Computed values

When Y8PtAs3Se4 in No. 166 is calculated with r2SCAN, the resistivity–mean free path product along the worst axis is 35.4 ×10⁻¹⁶ Ω m² and the spin polarization of the current is -7 %.

We ran r2SCAN on Sc2VPt9 in P4/mmm and found that its DOS at the Fermi level is 0.65 per eV per atom.